| crystal | functional | remark | binding energy of the complex (energy released on pairing) for neutral pair from neutral constituents [eV] |
|---|---|---|---|
| Cl on S's site beside Cl on S's site in the same plane in free-standing monolayer 2H-WS2 | HSE06 | not checked against measurements | 0.29 |